When a surface Ni atom (bonded to 9 Ni, and to C of the adsorbate; 0.1 Å above the adsorbate-free surface's top heavy atom) beside the adsorbed product of the step ZnEt2 → ZnEt* + Et* on pristine Ni(111) (coverage 1.20 per nm²) is calculated with PBEsol ΔSCF on r2SCAN+rVV10 geometries (remark: its lab check passed, but had no case like this; its calibration, in a metal, may not carry over; the product may have lower forms; about the mean of a spin-split line), the Ni 2p3/2 binding energy (referenced to the Fermi level, calibrated to one measured line) is 852.03 eV.